Simulation summary

rutile GeO2 (No. 136), (100) facet, outermost layer O, subsurface Ge; r2SCAN meta-GGA; outward displacement of the outermost O atoms relative to the slab centre: 0.11 Å
tetragonal ErCoGa5 (No. 123), (101) facet, outermost layer half a layer of Er, subsurface Ga; r2SCAN meta-GGA; outward displacement of the outermost Er atoms relative to the slab centre: -0.10 Å
orthorhombic WCoP (No. 62), (210) facet, outermost layer P, subsurface W; r2SCAN meta-GGA; outward displacement of the outermost P atoms relative to the slab centre: 0.03 Å
trigonal KScMo2O8 (No. 164), (10-10) facet, outermost layer O (out of MoO2), subsurface MoO (out of MoO2) and 2 O; r2SCAN meta-GGA; outward displacement of the outermost O atoms relative to the slab centre: -0.12 Å
rhombohedral Ba4SrCa8 (No. 166), (0001) facet, outermost layer Ba, subsurface Ca and Ca; r2SCAN meta-GGA; outward displacement of the outermost Ba atoms relative to the slab centre: 0.13 Å
BaNiGe (Pnma), (101) surface, ending in Ba over BaGe; r2SCAN meta-GGA; outward displacement of the outermost Ba atoms relative to the slab centre: -0.31 Å
C15 GdIr2, (110) facet, outermost layer half a layer of Ir, subsurface GdIr; r2SCAN meta-GGA; outward displacement of the outermost Ir atoms relative to the slab centre: -0.27 Å
orthorhombic BaSr3O4 (No. 65), (201) facet, outermost layer BaSr3O4, subsurface BaSr3O4; r2SCAN meta-GGA; outward displacement of the outermost Ba atoms relative to the slab centre: 0.17 Å; outward displacement of the outermost Sr atoms relative to the slab centre: -0.10 Å